| Compound | Space group | Case | Functional | Calculated smallest direct gap [eV] |
|---|---|---|---|---|
| CaC2-I | I4/mmm, No. 139 | +3% strain along [110], no Poisson relaxation | GLLB-SC | 4.208 |